First-principles data

PET-OMat-S (machine-learned potential) gives Ag2Au7Cu (Pm) a B0 of 122 GPa.
PBEsol gives Ca2Ag (I4/mcm) a B0 of 32 GPa.
r2SCAN gives Ba2Mn2CoNiP4 (C222) a B0 of 95 GPa.
PBEsol predicts that WMo2Ga (P42/mmc) has a B0 of 258 GPa.
PBEsol gives BaLaBi (I4/mmm) a B0 of 33 GPa.
PBEsol predicts that Ni4ZnAl (C2/m) has a B0 of 189 GPa.
SevenNet-0 (machine-learned potential) gives Y2Cr2CSi2 (C2/m) a B0 of 119 GPa.
PET-OMat-S (machine-learned potential) predicts that RuRh3 (I4/mmm) has a B0 of 258 GPa.